Calculated properties

a single Al adatom on monolayer MoSe2 by r2SCAN+rVV10 => nearest-neighbour distance to Se at the saddle point for the most facile hop 2.62 Å, perpendicular height at the transition state for the most favourable hop, referenced to the clean surface's highest atom 1.94 Å, Bader partial charge at the lowest-barrier hop's transition state 0.86 e, absolute Hirshfeld spin moment of the adatom at the saddle point of the easiest hop 0.06 μ_B